{"formula": "triclinic Fe3Al2Si3", "sg": "#2", "xc": "r2SCAN", "lattice thermal conductivity along a at 300 K by the Boltzmann equation in r2SCAN [W/(m K)]": 10.77, "lattice thermal conductivity along b at 300 K by the Boltzmann equation in r2SCAN [W/(m K)]": 11.88, "lattice thermal conductivity along c at 300 K by the Boltzmann equation in r2SCAN [W/(m K)]": 11.01, "free path beyond which half of the heat is carried at 300 K by the Boltzmann equation in r2SCAN [nm]": 50.1, "mean lattice thermal conductivity with one isotope of each element at 300 K by the Boltzmann equation in r2SCAN [W/(m K)]": 11.45, "share of the heat-carrying phonons' scattering that is by four-phonon collisions at 300 K by the Boltzmann equation in r2SCAN [%]": 3.4}
{"formula": "chalcopyrite cadmium tin phosphide", "sg": "#122", "xc": "r2SCAN", "lattice thermal conductivity along a at 300 K by the Boltzmann equation in r2SCAN [W/(m K)]": 16.92, "lattice thermal conductivity along b at 300 K by the Boltzmann equation in r2SCAN [W/(m K)]": 16.92, "lattice thermal conductivity along c at 300 K by the Boltzmann equation in r2SCAN [W/(m K)]": 17.47, "free path beyond which half of the heat is carried at 300 K by the Boltzmann equation in r2SCAN [nm]": 329.5, "mean lattice thermal conductivity with one isotope of each element at 300 K by the Boltzmann equation in r2SCAN [W/(m K)]": 17.85, "share of the heat-carrying phonons' scattering that is by four-phonon collisions at 300 K by the Boltzmann equation in r2SCAN [%]": 17.0, "experiment": "thermal conductivity = 14 W/(m K) (chalcopyrite, 300 K)"}
{"formula": "monoclinic Cd2Zn2TeSe3", "sg": "#5", "xc": "r2SCAN", "lattice thermal conductivity along a at 300 K by the Boltzmann equation in r2SCAN [W/(m K)]": 5.03, "lattice thermal conductivity along b at 300 K by the Boltzmann equation in r2SCAN [W/(m K)]": 5.08, "lattice thermal conductivity along c at 300 K by the Boltzmann equation in r2SCAN [W/(m K)]": 5.10, "free path beyond which half of the heat is carried at 300 K by the Boltzmann equation in r2SCAN [nm]": 122.4, "mean lattice thermal conductivity with one isotope of each element at 300 K by the Boltzmann equation in r2SCAN [W/(m K)]": 5.18, "share of the heat-carrying phonons' scattering that is by four-phonon collisions at 300 K by the Boltzmann equation in r2SCAN [%]": 16.1}
{"formula": "orthorhombic NaSb3O4Cl2", "sg": "#38", "xc": "r²SCAN+rVV10", "lattice thermal conductivity along a at 300 K by the Boltzmann equation in r2SCAN [W/(m K)]": 4.12, "lattice thermal conductivity along b at 300 K by the Boltzmann equation in r2SCAN [W/(m K)]": 3.81, "lattice thermal conductivity along c at 300 K by the Boltzmann equation in r2SCAN [W/(m K)]": 1.23, "free path beyond which half of the heat is carried at 300 K by the Boltzmann equation in r2SCAN [nm]": 13.1, "mean lattice thermal conductivity with one isotope of each element at 300 K by the Boltzmann equation in r2SCAN [W/(m K)]": 3.06, "share of the heat-carrying phonons' scattering that is by four-phonon collisions at 300 K by the Boltzmann equation in r2SCAN [%]": 7.7}